First-principles data

adatom of vanadium on free-standing monolayer 2H-WS2 by dielectric-dependent range-separated hybrid r2SCAN (remark: a charge is only barely stable) → most stable charge with Fermi level in mid gap 1 e, highest stable charge 2 e, lowest stable charge 0.00 e